{"compound": "YbB₆", "space_group": "Pm3̄m", "method": "SCAN", "remark": "doubtful: it includes the strain energy of another functional's geometry", "formation energy [eV atom⁻¹]": -0.5}
{"compound": "NbW₂MoS₈", "space_group": "Pm", "system": "sheet, thickness 1 layer", "method": "PET-OMat-S (machine-learned potential)", "remark": "doubtful: it includes the strain energy of another functional's geometry", "formation energy [eV atom⁻¹]": -0.9}